HSE06 predicts that a zirconium atom occupying an yttrium lattice site in cubic yttrium(III) oxide (charge 0, spin 1/2, on the Y site with 6 O at a mean 2.28 Å, about C3 symmetry, nucleus: Y with 6 O at 2.24 to 2.34 Å, 3.81 Å from the atom with the most spin, mean of 3 alike) (remark: hardly checked against measurements for such a metal; the isotropic part lacks core polarization) has an isotropic part of the ⁸⁹Y hyperfine tensor of -1.20 MHz and a ⁸⁹Y uniaxial hyperfine constant (A∥ − a_iso)/2 of -1.10 MHz.
PBEsol on HSE06 geometries predicts that an yttrium atom occupying a zirconium lattice site in HZO (space group Pc) (polar orthorhombic phase, Hf and Zr in alternate (001) planes, charge 0, spin 1/2, about C1 symmetry, nucleus: Y with 7 O at 2.15 to 2.38 Å, part of the defect, 2.38 Å from the atom with the most spin) (remark: a lower, rearranged state exists; the isotropic part lacks core polarization) has an isotropic part of the ⁸⁹Y hyperfine tensor of 0.71 MHz and a ⁸⁹Y uniaxial hyperfine constant (A∥ − a_iso)/2 of -0.53 MHz.
r²SCAN on HSE06 geometries gives the complex formed by an yttrium atom occupying a hafnium lattice site and a tantalum atom occupying a hafnium lattice site in monoclinic hafnium dioxide (space group P2_1/c) (charge +1, spin 1/2, about C1 symmetry, nucleus: Y with 7 O at 2.16 to 2.37 Å, part of the defect, 2.37 Å from the atom with the most spin) (remark: the isotropic part lacks core polarization) an isotropic part of the ⁸⁹Y hyperfine tensor of 2.65 MHz and a ⁸⁹Y uniaxial hyperfine constant (A∥ − a_iso)/2 of -0.13 MHz.